Calculated properties

We ran HSE06@PBE on the (1 0 0) surface plane of HfGeO₄ (space group I4̄m2) (5.7 Å thick layer) and found that its calculated VBM–CBM gap is 4.26 eV.
When the (11-20) surface of InF3 (space group R-3c) (13.5 Å film) is calculated with PBEsol, the valence band maximum below the vacuum level is 9.59 eV.